Computed values

r2SCAN+rVV10 predicts that SiHMe3 adsorbed on bare Cu2O(111) (intact molecule, surface coverage 0.81 nm^-2) (remark: at best metastable, as a reacted form is lower in r2SCAN+rVV10) has a length of the shortest adsorbate-to-surface Si-Cu bond of 2.75 angstrom, a length of the shortest adsorbate-to-surface H-Cu bond of 1.56 angstrom, a largest-magnitude change in Si-H bond length on adsorption (signed) of 0.078 angstrom and a largest-magnitude change in Si-C bond length on adsorption (signed) of -0.010 angstrom.